DFT results

LaScPt2Zn2 intermetallic (space group P-3m1); r2SCAN; stiffness coefficient c11: 163 GPa; stiffness coefficient c12: 129 GPa; stiffness coefficient c13: 71.2 GPa; stiffness coefficient c33: 110 GPa; stiffness coefficient c44: 16.1 GPa; stiffness coefficient c14: -0.3 GPa